First-principles data

Formula & Space group & System & Theory & Result \\
\hline
K2TlAgH4 & Imm2 & - & M05 & optical absorption threshold at 10 per micron 3.635 eV; reflectance (589 nm) 17.26 %; index of refraction n for 589 nm light 2.421; imaginary part of the refractive index at 589 nm 0.000; index of refraction n for 193 nm light 1.225; imaginary part of the refractive index at 193 nm 1.134 \\
Cu2AlInS4 & C2 & - & PBEsol & optical absorption threshold at 10 per micron 1.993 eV; reflectance (589 nm) 30.80 %; index of refraction n for 589 nm light 3.352; imaginary part of the refractive index at 589 nm 0.661; index of refraction n for 193 nm light 2.486; imaginary part of the refractive index at 193 nm 1.714 \\
Co3RhAs4S4 & R3 & - & HLE17 & optical absorption threshold at 10 per micron 1.298 eV; reflectance (589 nm) 53.20 %; index of refraction n for 589 nm light 4.506; imaginary part of the refractive index at 589 nm 2.863; index of refraction n for 193 nm light 1.222; imaginary part of the refractive index at 193 nm 1.964 \\
CoRhAs2S2 & P21 & - & HLE17 & optical absorption threshold at 10 per micron 1.327 eV; reflectance (589 nm) 52.84 %; index of refraction n for 589 nm light 4.594; imaginary part of the refractive index at 589 nm 2.770; index of refraction n for 193 nm light 1.187; imaginary part of the refractive index at 193 nm 1.980 \\
β-magnesium molybdate & C2/m & molybdenum-site lead (site 1 of 2), 1 in 4 & rSCAN & optical absorption threshold at 10 per micron 4.080 eV; reflectance (589 nm) 13.31 %; index of refraction n for 589 nm light 2.145; imaginary part of the refractive index at 589 nm 0.086; index of refraction n for 193 nm light 1.796; imaginary part of the refractive index at 193 nm 0.720 \\
Ca6PtO8 & Fm-3m & neutral oxygen interstitial, 30-atom cell & PBEsol & optical absorption threshold at 10 per micron 3.143 eV; reflectance (589 nm) 15.16 %; index of refraction n for 589 nm light 2.275; imaginary part of the refractive index at 589 nm 0.026; index of refraction n for 193 nm light 1.399; imaginary part of the refractive index at 193 nm 0.877 \\
Ga2Al2BP5 & Cm & - & LDA & optical absorption threshold at 10 per micron 2.979 eV; reflectance (589 nm) 32.42 %; index of refraction n for 589 nm light 3.644; imaginary part of the refractive index at 589 nm 0.062; index of refraction n for 193 nm light 1.296; imaginary part of the refractive index at 193 nm 2.864 \\
CsTlK2S2 & Pmn21 & - & MN12-SX & optical absorption threshold at 10 per micron 2.897 eV; reflectance (589 nm) 16.78 %; index of refraction n for 589 nm light 2.388; imaginary part of the refractive index at 589 nm 0.000; index of refraction n for 193 nm light 1.273; imaginary part of the refractive index at 193 nm 1.025 \\
SrMoF6 & C2 & - & r2SCAN & optical absorption threshold at 10 per micron 5.257 eV; reflectance (589 nm) 4.523 %; index of refraction n for 589 nm light 1.540; imaginary part of the refractive index at 589 nm 0.000; index of refraction n for 193 nm light 1.723; imaginary part of the refractive index at 193 nm 0.422 \\
Sr3CaZr4O12 & Pm & - & MS0 & optical absorption threshold at 10 per micron 4.835 eV; reflectance (589 nm) 12.63 %; index of refraction n for 589 nm light 2.103; imaginary part of the refractive index at 589 nm 0.000; index of refraction n for 193 nm light 2.442; imaginary part of the refractive index at 193 nm 1.075 \\
VGe3O8 & Immm & - & HSE06 & optical absorption threshold at 10 per micron 4.886 eV; reflectance (589 nm) 12.45 %; index of refraction n for 589 nm light 2.090; imaginary part of the refractive index at 589 nm 0.000; index of refraction n for 193 nm light 1.999; imaginary part of the refractive index at 193 nm 0.718 \\
wurtz-stannite Li2CdGeO4 & - & - & optPBE-vdW & optical absorption threshold at 10 per micron 3.567 eV; reflectance (589 nm) 11.39 %; index of refraction n for 589 nm light 2.019; imaginary part of the refractive index at 589 nm 0.000; index of refraction n for 193 nm light 1.925; imaginary part of the refractive index at 193 nm 0.569 \\
ZnHg3V4O14 & C2 & - & HSE06 & optical absorption threshold at 10 per micron 3.726 eV; reflectance (589 nm) 14.92 %; index of refraction n for 589 nm light 2.259; imaginary part of the refractive index at 589 nm 0.000; index of refraction n for 193 nm light 2.358; imaginary part of the refractive index at 193 nm 1.156 \\
BiSb3O2S4 & Cm & - & r2SCAN & optical absorption threshold at 10 per micron 2.086 eV; reflectance (589 nm) 36.85 %; index of refraction n for 589 nm light 4.026; imaginary part of the refractive index at 589 nm 0.490; index of refraction n for 193 nm light 1.333; imaginary part of the refractive index at 193 nm 2.002 \\
tin sesquioxide & R-3 & - & LDA & optical absorption threshold at 10 per micron 2.860 eV; reflectance (589 nm) 18.51 %; index of refraction n for 589 nm light 2.510; imaginary part of the refractive index at 589 nm 0.000; index of refraction n for 193 nm light 1.906; imaginary part of the refractive index at 193 nm 1.005 \\
CsKTeCl4I2 & I-4m2 & - & r2SCAN & optical absorption threshold at 10 per micron 2.333 eV; reflectance (589 nm) 21.47 %; index of refraction n for 589 nm light 2.727; imaginary part of the refractive index at 589 nm 0.006; index of refraction n for 193 nm light 1.376 \\
Ag2SnSTe2 & Cmc21 & - & r2SCAN & optical absorption threshold at 10 per micron 1.014 eV; reflectance (589 nm) 28.25 %; index of refraction n for 589 nm light 2.777; imaginary part of the refractive index at 589 nm 1.102; index of refraction n for 193 nm light 1.722; imaginary part of the refractive index at 193 nm 1.893 \\
InGaS3 & Cmc21 & - & LDA & optical absorption threshold at 10 per micron 2.699 eV; reflectance (589 nm) 27.84 %; index of refraction n for 589 nm light 3.226; imaginary part of the refractive index at 589 nm 0.153; index of refraction n for 193 nm light 2.438; imaginary part of the refractive index at 193 nm 2.242 \\
AgGaP2Se5S & P1 & - & HSE06+D3 & optical absorption threshold at 10 per micron 3.145 eV; reflectance (589 nm) 24.84 %; index of refraction n for 589 nm light 2.986; imaginary part of the refractive index at 589 nm 0.049; index of refraction n for 193 nm light 2.424; imaginary part of the refractive index at 193 nm 1.860 \\
BaGeN2 & I-42d & - & TASK & optical absorption threshold at 10 per micron 4.411 eV; reflectance (589 nm) 15.65 %; index of refraction n for 589 nm light 2.309; imaginary part of the refractive index at 589 nm 0.000; index of refraction n for 193 nm light 2.530; imaginary part of the refractive index at 193 nm 1.202 \\
H2NiSeO5 & C2/c & neutral O vacancy (next to 2 H), 36-atom cell & r2SCAN & optical absorption threshold at 10 per micron 4.372 eV; reflectance (589 nm) 9.958 %; index of refraction n for 589 nm light 1.922; imaginary part of the refractive index at 589 nm 0.001; index of refraction n for 193 nm light 1.830; imaginary part of the refractive index at 193 nm 0.530 \\
Cu2ZnGa2S5 & Cm & - & mTASK & optical absorption threshold at 10 per micron 3.116 eV; reflectance (589 nm) 19.99 %; index of refraction n for 589 nm light 2.615; imaginary part of the refractive index at 589 nm 0.079; index of refraction n for 193 nm light 2.705; imaginary part of the refractive index at 193 nm 1.339 \\
Lu4Zr3TiO14 & R-3m & - & r2SCAN & optical absorption threshold at 10 per micron 3.994 eV; reflectance (589 nm) 14.58 %; index of refraction n for 589 nm light 2.235; imaginary part of the refractive index at 589 nm 0.000; index of refraction n for 193 nm light 2.491; imaginary part of the refractive index at 193 nm 0.815 \\
PbCdSnSe3 & C2 & - & LAK & optical absorption threshold at 10 per micron 1.571 eV; reflectance (589 nm) 46.54 %; index of refraction n for 589 nm light 4.899; imaginary part of the refractive index at 589 nm 1.362; index of refraction n for 193 nm light 1.202; imaginary part of the refractive index at 193 nm 1.636 \\
Bi4SeTe5 & P2/m & - & B3LYP & optical absorption threshold at 10 per micron 1.820 eV; reflectance (589 nm) 56.04 %; index of refraction n for 589 nm light 6.642; index of refraction n for 193 nm light 0.634; imaginary part of the refractive index at 193 nm 1.406 \\
CuCl4 & C2/m & - & r2SCAN+D3(BJ) & optical absorption threshold at 10 per micron 2.669 eV; reflectance (589 nm) 13.50 %; index of refraction n for 589 nm light 2.091; imaginary part of the refractive index at 589 nm 0.339; index of refraction n for 193 nm light 2.016; imaginary part of the refractive index at 193 nm 0.098 \\
lead hafnate & R-3c & - & r2SCAN & optical absorption threshold at 10 per micron 3.752 eV; reflectance (589 nm) 18.51 %; index of refraction n for 589 nm light 2.510; imaginary part of the refractive index at 589 nm 0.000; index of refraction n for 193 nm light 2.615; imaginary part of the refractive index at 193 nm 1.690 \\
SbAsSSe2 & Cm & - & PBE0 & optical absorption threshold at 10 per micron 1.991 eV; reflectance (589 nm) 46.92 %; index of refraction n for 589 nm light 5.254; imaginary part of the refractive index at 589 nm 0.695; index of refraction n for 193 nm light 0.934; imaginary part of the refractive index at 193 nm 2.246 \\
HfZrTi2S8 & P2/m & - & r2SCAN+D3(BJ) & optical absorption threshold at 10 per micron 1.397 eV; reflectance (589 nm) 43.06 %; index of refraction n for 589 nm light 3.881; imaginary part of the refractive index at 589 nm 1.854; index of refraction n for 193 nm light 1.819; imaginary part of the refractive index at 193 nm 1.630 \\
ScInCrWO8 & P3m1 & - & N12 & optical absorption threshold at 10 per micron 2.477 eV; reflectance (589 nm) 17.85 %; index of refraction n for 589 nm light 2.463; imaginary part of the refractive index at 589 nm 0.000; index of refraction n for 193 nm light 1.924; imaginary part of the refractive index at 193 nm 1.638 \\
Be4SO3 & Imma & - & r2SCAN & optical absorption threshold at 10 per micron 6.971 eV; reflectance (589 nm) 9.920 %; index of refraction n for 589 nm light 1.919; imaginary part of the refractive index at 589 nm 0.000; index of refraction n for 193 nm light 2.353; imaginary part of the refractive index at 193 nm 0.047 \\
BaYAgTe3 & Cmcm & - & HSE06 & optical absorption threshold at 10 per micron 2.890 eV; reflectance (589 nm) 26.61 %; index of refraction n for 589 nm light 3.128; imaginary part of the refractive index at 589 nm 0.087; index of refraction n for 193 nm light 1.699; imaginary part of the refractive index at 193 nm 1.952 \\